Task: estimate the r2SCAN-D4//PBE0-D3(BJ) result for the gas-phase reaction ScCp3 + H2O → ScCp2(OH) + CpH (remark: not checked against measurements; the reactants first form a complex; the barrier from the reactants' complex may be much higher).
Answer: ΔH^‡ at 298 K for one step, referenced to isolated reactants -36.2 kJ/mol

Task: estimate the r2SCAN+rVV10 result for HfO2:Ba (3.12 cat%) in the monoclinic P21/c phase with compensating V_O on 1.56% of sites (film constrained in plane to the (111) net of the polar phase, biaxially strained by +1%, own lowest-energy orientation, alloy modeled by one Hf31BaO63 SQS).
Answer: effective coordination number of Ba 6.4, mean bond length around Ba 2.572 Å, effective coordination number of Hf 6.6, mean bond length around Hf 2.116 Å, effective coordination number of O 3.3 and mean bond length around O 2.114 Å

Q: What does HSE06 on r2SCAN geometries give for an O atom (bonded to 3 In; 2.03 Å from the defect) at interstitial H (charge +1; as a hydroxyl; nearest metals Ga at 2.5 Å, In at 2.8 Å, In at 2.9 Å, In at 3.0 Å and In at 3.0 Å) in low-density a-InGaZnO4 model with ρ = 4.75 g·cm⁻³ (remark: such values missed their lab check; a learned potential made the glass; includes a lasting rearrangement of the glass)?
A: The ¹⁷O quadrupolar coupling constant C_Q is 3.97 MHz.

Q: What does r2SCAN meta-GGA give for a Ga atom (bonded to 4 O; 3.28 Å from the defect) at interstitial H (charge -1; as H on metal; nearest metals Ga at 1.6 Å, In at 1.8 Å, Ga at 3.3 Å, In at 3.3 Å and In at 3.5 Å) in In-Ga-O in the amorphous phase (In:Ga at. ratio 1:1) (remark: not checked against measurements; a learned potential made the glass; usually not the lowest form at this charge; includes a lasting rearrangement of the glass; without the cell's charged background, about 0.2 eV higher per unit of positive charge; with the core hole its sign may differ)?
A: The ΔE_B(Ga 1s, initial state) with respect to the pristine-film Ga average is 0.07 eV and the initial-state Ga 1s core-level binding energy shift relative to the same atom in the defect-free structure is -0.14 eV.

Q: What does DFT (PBEsol) give for a coherent epitaxial Ni layer on clean TaC(100) (remark: the same calculation in r2SCAN+rVV10 missed its lab check on wetting)?
A: The differential formation energy per atom of monolayer 1, unstrained bulk metal reference (wetting if negative) is 0.70 eV, the ΔE_f (ML 2) per atom vs. unstrained bulk metal is 0.12 eV, the ΔE_f (ML 3) per atom vs. unstrained bulk metal is 0.19 eV, the excess surface energy of the monolayer-covered substrate over the bare substrate, bulk-metal reference is 1.13 J/m² and the E_b per atom at 1 ML vs. free atoms (positive = bound) is 4.76 eV.

Q: What does DFT (PBEsol) give for AlRu [#221] (under [110] uniaxial compressive stress) (remark: past the first instability in r2SCAN)?
A: The compressive load per unit instantaneous area at 12% axial shortening is 35.2 GPa, the compressive load per unit instantaneous area at 14% axial shortening is 36.4 GPa, the compressive load per unit instantaneous area at 15% axial shortening is 35.9 GPa and the compressive load per unit instantaneous area at 16% axial shortening is 31.5 GPa.

Task: estimate the rev-vdW-DF2//r2SCAN+rVV10 result for the etch step CH3Cl(g) → CH3 (on 1 N) + Cl (on 1 Si) (CH3Cl breaking its C-Cl bond) on clean β-Si3N4(0001) surface (A = 1.50 nm² per surface cell) (remark: not checked against measurements; the surface is metastable, as it has a lower form).
Answer: reactant adsorption energy before reaction (negative means binding) -1.01 eV and ΔE_rxn (separated reactants → product) -2.54 eV

Q: What does r2SCAN+rVV10//rev-vdW-DF2 give for the elementary step (CH3)3CNH2* + * → (CH3)3CNH* + H* on Al3Ta(110) with Al termination (remark: not checked against measurements)?
A: The surface reaction energy ΔE, each adsorbate in its own cell is -0.06 eV.

Q: What does ωB97X-D3(BJ) give for gaseous Si(CH2SiMe3)Cl3⁺ (doublet, cation of: trichloro(trimethylsilylmethyl)silane)?
A: The Hirshfeld atomic charge of central Si is 0.38 e, the Hirshfeld charge on the trimethylsilylmethyl ligand is 0.76 e, the Hirshfeld q_min(Cl) is -0.05 e, the most positive stockholder (Hirshfeld) charge of any Cl atom is -0.04 e, the Hirshfeld spin population on the central Si atom is 0.01 and the Hirshfeld spin population on the trimethylsilylmethyl ligand is 0.97.

Task: estimate the B2GP-PLYP-D3(BJ)//ωB97X-D3(BJ) result for dissociative electron ionisation of an isolated SiH2(SH) molecule giving neutral SiH(SH), H⁺ and 2 outgoing electrons (remark: not checked against measurements).
Answer: thermochemical onset at 0 K 15.85 eV

Q: What does rev-vdW-DF2 give for AlMe3 adsorbed on bare WC(0001), ending in W (coverage 1.14 per nm², intact) (remark: the same calculation in r2SCAN+rVV10 missed its lab check; at best metastable, as a reacted form is lower in r2SCAN+rVV10)?
A: The E_ads (vs. ½ Al2Me6) is -1.70 eV.

Task: estimate the r2SCAN meta-GGA result for F on the O site (FO) in quartz-type GeO2 (q = +1).
Answer: net atomic charge from Bader analysis for one Ge atom 3.5 Å from the center of the defect 2.53 e, O Bader charge (mean of 2 atoms, 3.6 Å from defect centre) -1.26 e and net atomic charge from Bader analysis for one Ge atom 3.6 Å from the center of the defect 2.52 e

Q: What does r2SCAN meta-GGA give for an O atom (bonded to 4 In; 2.90 Å from the defect) at an O vacancy (charge 0; the missing O was bonded to 2 In and 1 Ga; nearest metals In at 1.6 Å, In at 1.8 Å, In at 2.7 Å, Ga at 2.8 Å and Ga at 3.4 Å) in amorphous oxide with a metal composition of In:Ga:Zn = 2:1:1 (remark: not checked against measurements; a learned potential made the glass; with the core hole its sign may differ)?
A: The ΔE_B(O 1s, initial state) with respect to the pristine-film O average is 0.16 eV and the initial-state O 1s core-level binding energy shift relative to the same atom in the defect-free structure is -0.13 eV.

Q: What does ωB97M-V//ωB97X-D3(BJ) give for gaseous Sn(NHMe)4 (name: tetrakis(methylamido)tin)?
A: The proportion of N 2p character in the vertically ionised molecular orbital is 86 %, the proportion of H 1s character in the vertically ionised molecular orbital is 10 % and the RMS radius of the orbital vacated by vertical ionization is 2.2 Å.

Task: estimate the B2GP-PLYP-D3(BJ)//ωB97X-D3(BJ) result for gaseous MnBr (name: manganese monobromide) (remark: not checked against measurements).
Answer: vertical ionization energy 7.85 eV, adiabatic ionization energy 7.74 eV, vertical first electron affinity 1.32 eV, adiabatic electron affinity EA_ad 1.44 eV and vertical detachment energy (VDE) of the anion 1.54 eV

Q: What does PBE0-D3(BJ)/SMD//B3LYP-D4 with no outer waters give for the aqueous conversion of [Cu(C3H4N2)(OH)(H2O)3]⁺ (square pyramidal, doublet, ligand bound by 1 ring N, protonated at ring N) to [Cu(C3H4N2)(OH)(H2O)4]⁺ (octahedral, doublet, ligand bound by 1 ring N, protonated at ring N) (balanced by liquid water; ligand, in any protonation state: pyrazole) (remark: not checked against measurements)?
A: The standard free energy change ΔG° at 25 °C is 9.7 kJ/mol.

Q: What does r2SCAN+rVV10 give for the reaction PH3(g) → PH2* + H* (dissociative adsorption; PH2 goes to the Si atom and H to the Sn atom) at the two atoms of one dimer (bare Si and bare Sn) on clean Si(001) 2×1 (lateral cell area of 2.36 nm²)?
A: The zero-point energy correction to the activation energy from the adsorbed state is -0.12 eV, the ZPE contribution to the saddle-point energy relative to the separated reactants is -0.02 eV, the change in zero-point energy on adsorption, before reaction is 0.10 eV and the ZPE correction to the reaction energy, separated reactants → product is 0.02 eV.

Q: What does harmonic transition-state theory on r2SCAN+rVV10//rev-vdW-DF2 give for the reaction Mo((CH3)3CN)2* → Mo(CH3C(CH2)(CH3)N)((CH3)3CN)* + H* on Mo/N-terminated β-Mo2N(001) (remark: the same calculation in rev-vdW-DF2 missed its lab check on barriers; the program warned about an electronic state)?
A: The log10 of the forward rate constant in s⁻¹ at 200 °C is 4.2, the log10 of the forward rate constant in s⁻¹ at 300 °C is 5.6, the log10 of the forward rate constant in s⁻¹ at 400 °C is 6.7 and the 300 °C reverse rate constant per site at unit coverages, log10(k/s⁻¹) is 4.8.

Q: What does scalar-relativistic LDA give for an isolated pair of neutral Zn and Rh atoms (lowest electronic state found, head-on collision, by centre-of-mass energy) (remark: not checked against measurements)?
A: The r_min at 1000 eV is 0.612 Å and the r_min at 3000 eV is 0.4412 Å.

Task: estimate the r2SCAN on HSE06 geometries result for interstitial P in zinc-blende GaP [F-43m] (charge 0, spin 1/2, about Cs symmetry, nucleus: P with 1 P at 2.10 Å and 3 Ga at 2.31 to 2.41 Å, 2.1 Å from the atom with the most spin).
Answer: N↑ − N↓ in the atom's Voronoi cell 0.135 electrons

Q: What does harmonic transition-state theory on rev-vdW-DF2 give for the reaction CH3C* → CH2C* + H* on Si-terminated CoSi2(111) (remark: this method missed its lab check on barriers)?
A: The log10 of the forward rate constant in s⁻¹ at 200 °C is 4.2, the log10 of the forward rate constant in s⁻¹ at 300 °C is 5.7, the log10 of the forward rate constant in s⁻¹ at 400 °C is 6.7 and the 300 °C reverse rate constant per site at unit coverages, log10(k/s⁻¹) is 5.2.

Q: What does LAK on r2SCAN geometries give for an O atom (bonded to 1 Ga and 2 Zn; 3.22 Å from the defect) at an O vacancy holding one H (charge -1; as H on metal; the missing O was bonded to 2 Ga and 1 Zn; nearest metals Ga at 1.4 Å, Zn at 1.5 Å, Ga at 2.1 Å, Zn at 3.1 Å and Ga at 3.3 Å) in Ga-Zn-O in the amorphous phase (Ga:Zn at. ratio 2:1) (remark: such values missed their lab check; a learned potential made the glass; metals trap two of the electrons, and in HSE06 such forms are almost never as stable as charge +1)?
A: The ¹⁷O quadrupolar coupling constant C_Q is 5.08 MHz.

Task: estimate the r2SCAN on r2SCAN+rVV10 geometries result for a surface Ir atom (bonded to O and 9 Ir, and to Cl of the adsorbate; 1.2 Å below the adsorbate-free surface's top heavy atom; one of 3 alike) beside reacted ClF3 (split into Cl (on Ir) and 3 × F (on Ir)) on Ir(111)-(2×2)-O (θ = 1/4, fcc sites) (θ = 0.98 nm⁻²) (remark: other products may be lower).
Answer: ground-state partial charge on Ir from Bader analysis 0.34 e and Bader charge on Ir in the core-hole state, including the charge of the hole 0.17 e

Q: What does rev-vdW-DF2 give for Zn(N(CH3)2) adsorbed on W(110)?
A: The Bader charge on the adsorbate (net) is -0.32 e, the change in work function due to adsorption of one adsorbate per 1.14 nm² is -0.67 eV and the top harmonic vibrational frequency of the adsorbed species is 2981 cm⁻¹.

Task: estimate the HSE06-D3(BJ)//r2SCAN+rVV10 result for the reaction HfBr3* + Cl* + HBr(g) → HfBr4* + HCl(g) at a top Hf atom (originally bonded to 4 O and 3 Cl) on m-HfO2(-111) chlorinated to 9.2 Cl per nm² (A = 1.31 nm² per surface cell) (remark: not checked against measurements; includes the strain of a crowded layer; may include a rearrangement of the surface).
Answer: energy change on ligand uptake -0.12 eV

Q: What does HSE06 on r2SCAN+rVV10 geometries give for polar orthorhombic (Pca21) Hf0.5Zr0.5O2 with Sc on 6.25% of the cation sites and compensating vacancies on 1.56% of the O sites ((001) film at 0% biaxial strain, one quasi-random Hf15Zr15Sc2O63 cell, lowest unconstrained path found for polarization reversal in 32 formula units)?
A: The theoretical electronic band gap (at the transition state) is 5.3 eV.

Task: estimate the rev-vdW-DF2 result for diffusion of subsurface B toward the Si-terminated C54-TiSi2(111) surface (axes a < b < c, 1.5 B atoms/nm², from its most stable site 2.15 to 4.3 Å deep to that up to 2.15 Å deep) (remark: not checked against measurements; the clean surface is partly reconstructed).
Answer: ZPE-uncorrected overall barrier 1.03 eV, change in the energy barrier on including zero-point energy -0.03 eV and attempt frequency ν_0 (T = 300 °C) 9.8e+12 s⁻¹

Task: estimate the CCSD(T)//ωB97X-D3(BJ) result for the gas-phase ion-pair formation e⁻ + Zn(allyl)Cl → Zn(allyl)⁺ + Cl⁻ + e⁻ (remark: not checked against measurements).
Answer: thermochemical onset at 0 K 8.05 eV

Task: estimate the a collision-limit estimate on PBE0-D3(BJ) result for the gas-phase reaction Zr(OMe)4 → Zr(OMe)3 + OMe (remark: not checked against measurements).
Answer: maximum possible log10 k∞ at 200 °C, k∞ in s⁻¹ -29.4, maximum possible log10 k∞ at 300 °C, k∞ in s⁻¹ -20.7 and maximum possible log10 k∞ at 400 °C, k∞ in s⁻¹ -14.6

Task: estimate the r2SCAN with HSE06 band edges result for Er on C's site in 4H-SiC [P63mc] (on the 2a site with 4 Si neighbours at a mean 1.89 Å, with the pure elements as reservoirs) (remark: not converged with the cell's size; the guest's 4f shell is frozen; not checked against measurements).
Answer: defect formation energy at mid-gap 9.12 eV and stable charge state q at midgap E_F 2 e

Task: estimate the transition-state theory on RPBE with r2SCAN+rVV10's prefactor result for a single Al adatom on Al(110) (remark: the same calculation in r2SCAN+rVV10 missed its lab check on barriers).
Answer: single-path hopping rate in the second most favorable direction at 25 °C 0.13 s⁻¹, single-path hopping rate in the second most favorable direction at 100 °C 69 s⁻¹, single-path hopping rate in the second most favorable direction at 250 °C 85000 s⁻¹ and single-path hopping rate in the second most favorable direction at 400 °C 4.4e+06 s⁻¹

Q: What does HSE06 hybrid DFT give for polar orthorhombic Hf0.5Zr0.5O2 (space group 29) with a cation-site C fraction of 6.25% (stress-free, one Hf15Zr15C2O64 SQS, monodomain, 1 = long axis, 3 = polarization direction with fluorite as the nonpolar reference) (remark: not checked against measurements)?
A: The stiffness coefficient C44 is 79 GPa, the stiffness coefficient C55 is 71 GPa and the stiffness coefficient C66 is 105 GPa.